r2SCAN+rVV10 predicts that MoF6 adsorbed on a full inhibitor layer of ethanol (bound by EtOH → C2H5O* + ½ H2; 6.7 per nm²) on bare W(110) (1.48 nm² cell) (remark: it binds more strongly between the inhibitors; the adsorbed precursor is ionized, so this holds only at about one per cell) has a closest approach of the molecule's F to any inhibitor H atom of 2.29 Å, a z-position of the precursor Mo relative to the top heavy atom of the undisturbed layer of 2.2 Å and a Bader net charge of the adsorbate of -0.85 e.